DFT results

Crystal	Space group	Case	Method	Remark	A_iso(²⁹Si) [MHz]	Anisotropic HF interaction constant b for ²⁹Si (defined by A∥ = a + 2b) [MHz]
diamond cubic silicon	No. 227	Ni–Al complex (Ni(i)–Al(Si)), charge 0, spin 1/2, about Cs symmetry, nucleus: Si with 1 Ni at 2.32 Å and 4 Si at 2.35 to 2.45 Å, 2.32 Å from the atom with the most spin	DD-PBE0 on HSE06 geometries	the isotropic part lacks core polarization	-6.67	-8.82